| formula | system | functional | remark | result |
|---|---|---|---|---|
| As substituting for Si at the coincidence interface of Si-terminated CoSi2(111) with Ta-terminated WC-type TaN(0001) | one solute atom per 0.86 nm², matched at 7:12 surface cells, rotated by 10.9°, TaN strained by -2.2% and -2.2% | RPBE | the same calculation in r2SCAN missed its lab check; an idealized interface, with no sites tried inside the TaN; the conductor would break within itself first | solute-induced change in the work of separation per solute atom in the Rice-Wang model, solute on the TaN side after fracture (negative = embrittling) -1.48 eV |
| the aqueous cleavage of the Si-Ge bond of Si(OSiH3)(GeH3)2-GeH3 (a cluster model of SiGe under its native oxide) by F⁻ | 3 further explicit waters, etchant at 1 mol/L, associative path | LC-ωPBE-D3(BJ)/SMD//B3LYP-D4 | this method missed its lab check; the change with temperature is unreliable; ωB97M-V's barriers for Ge and SiGe are far above those from measured etch rates | per-bond log10 TST rate (rate in s⁻¹) for 1 M etchant at T = 80 °C -0.7 |